At the r²SCAN level, TaIrBa<sub>2</sub>O<sub>6</sub> in Fm-3m, #225 shows a highest phonon frequency ω<sub>max</sub> of 807 1/cm, an average phonon frequency of 317 1/cm, a first-moment Debye temperature of 609 K, a largest gap in the phonon spectrum of 122 1/cm, a ZPE of 59.0 meV atom⁻¹ and a specific heat at constant volume at 298 K of 0.269 kJ/(kg K).

According to r2SCAN+rVV10, In<sub>2</sub>Se<sub>2</sub>S in C2/m, #12 has a highest phonon frequency ω<sub>max</sub> of 332 1/cm, a zone-center wavenumber ν<sub>LO</sub> of the highest longitudinal mode of 331 1/cm, an average phonon frequency of 147 1/cm, a first-moment Debye temperature of 281 K, a largest gap in the phonon spectrum of 20 1/cm and a ZPE of 27.3 meV atom⁻¹.

At the r2SCAN+rVV10 level, SnKSb in P6<sub>3</sub>mc, #186 shows a highest phonon frequency ω<sub>max</sub> of 182 1/cm, an average phonon frequency of 104 1/cm, a first-moment Debye temperature of 200 K, a largest gap in the phonon spectrum of 12 1/cm, a ZPE of 19.4 meV atom⁻¹ and a specific heat at constant volume at 298 K of 0.261 kJ/(kg K).

At the r²SCAN level, rubidium ozonide (RbO<sub>3</sub>) in P2<sub>1</sub>/c, #14 shows a highest phonon frequency ω<sub>max</sub> of 1087 1/cm, an average phonon frequency of 299 1/cm, a first-moment Debye temperature of 573 K, a largest gap in the phonon spectrum of 431 1/cm, a ZPE of 55.6 meV atom⁻¹ and a specific heat at constant volume at 298 K of 0.601 kJ/(kg K).

According to r²SCAN, Pd2Al in Pnma has a highest phonon frequency ω<sub>max</sub> of 322 1/cm, an average phonon frequency of 178 1/cm, a first-moment Debye temperature of 341 K, a largest gap in the phonon spectrum of 46 1/cm, a ZPE of 33.0 meV atom⁻¹ and a specific heat at constant volume at 298 K of 0.291 kJ/(kg K).

At the r²SCAN level, Cd2SiO4 in Fddd shows a highest phonon frequency ω<sub>max</sub> of 975 1/cm, a zone-center wavenumber ν<sub>LO</sub> of the highest longitudinal mode of 971 1/cm, an average phonon frequency of 381 1/cm, a first-moment Debye temperature of 730 K, a largest gap in the phonon spectrum of 254 1/cm and a ZPE of 70.8 meV atom⁻¹.

According to r²SCAN, In<sub>9</sub>Ir<sub>2</sub>Ba in P6/mmm, #191 has a highest phonon frequency ω<sub>max</sub> of 256 1/cm, an average phonon frequency of 104 1/cm, a first-moment Debye temperature of 200 K, a largest gap in the phonon spectrum of 69 1/cm, a ZPE of 19.4 meV atom⁻¹ and a specific heat at constant volume at 298 K of 0.187 kJ/(kg K).

At the r²SCAN level, lanthanum orthoantimonate (LaSbO<sub>4</sub>) in C2/c, #15 shows a highest phonon frequency ω<sub>max</sub> of 734 1/cm, a zone-center wavenumber ν<sub>LO</sub> of the highest longitudinal mode of 734 1/cm, an average phonon frequency of 346 1/cm, a first-moment Debye temperature of 663 K, a largest gap in the phonon spectrum of 7 1/cm and a ZPE of 64.3 meV atom⁻¹.

At the r2SCAN+rVV10 level, Ga<sub>2</sub>Sr<sub>3</sub>As<sub>4</sub> in C2/c, #15 shows a highest phonon frequency ω<sub>max</sub> of 256 1/cm, a zone-center wavenumber ν<sub>LO</sub> of the highest longitudinal mode of 256 1/cm, an average phonon frequency of 138 1/cm, a first-moment Debye temperature of 264 K, a largest gap in the phonon spectrum of 0 1/cm and a ZPE of 25.6 meV atom⁻¹.

At the r²SCAN level, CaBiGaB2O7 in Cmm2 shows a highest phonon frequency ω<sub>max</sub> of 1214 1/cm, a zone-center wavenumber ν<sub>LO</sub> of the highest longitudinal mode of 1214 1/cm, an average phonon frequency of 467 1/cm, a first-moment Debye temperature of 895 K, a largest gap in the phonon spectrum of 35 1/cm and a ZPE of 86.8 meV atom⁻¹.

According to r2SCAN+rVV10, SrCaSe2 in R-3m has a highest phonon frequency ω<sub>max</sub> of 255 1/cm, a zone-center wavenumber ν<sub>LO</sub> of the highest longitudinal mode of 255 1/cm, an average phonon frequency of 137 1/cm, a first-moment Debye temperature of 262 K, a largest gap in the phonon spectrum of 0 1/cm and a ZPE of 25.4 meV atom⁻¹.

At the r²SCAN level, RbNbO<sub>5</sub>AsCl in P4/nmm, #129 shows a highest phonon frequency ω<sub>max</sub> of 1016 1/cm, a zone-center wavenumber ν<sub>LO</sub> of the highest longitudinal mode of 1016 1/cm, an average phonon frequency of 338 1/cm, a first-moment Debye temperature of 649 K, a largest gap in the phonon spectrum of 228 1/cm and a ZPE of 62.9 meV atom⁻¹.

At the r2SCAN+rVV10 level, ThHTeI in R3m, #160 shows a highest phonon frequency ω<sub>max</sub> of 1004 1/cm, a zone-center wavenumber ν<sub>LO</sub> of the highest longitudinal mode of 1004 1/cm, an average phonon frequency of 297 1/cm, a first-moment Debye temperature of 569 K, a largest gap in the phonon spectrum of 555 1/cm and a ZPE of 55.1 meV atom⁻¹.

At the r2SCAN+U level, VMnO<sub>4</sub> in Imma, #74 shows a highest phonon frequency ω<sub>max</sub> of 906 1/cm, a zone-center wavenumber ν<sub>LO</sub> of the highest longitudinal mode of 904 1/cm, an average phonon frequency of 408 1/cm, a first-moment Debye temperature of 784 K, a largest gap in the phonon spectrum of 0 1/cm and a ZPE of 76.0 meV atom⁻¹.

According to r2SCAN+rVV10, SnHgAg<sub>2</sub>Se<sub>4</sub> in Pmn2<sub>1</sub>, #31 (remark: may be too low, without LO-TO splitting) has a highest phonon frequency ω<sub>max</sub> of 244 1/cm.

In the lab, CoSb3 (Im-3) shows a Debye temperature of 307 K (skutterudite). At the r²SCAN level, cobalt triantimonide skutterudite shows a highest phonon frequency ω<sub>max</sub> of 282 1/cm, a zone-center wavenumber ν<sub>LO</sub> of the highest longitudinal mode of 282 1/cm, an average phonon frequency of 161 1/cm, a first-moment Debye temperature of 309 K, a largest gap in the phonon spectrum of 42 1/cm and a ZPE of 29.9 meV atom⁻¹.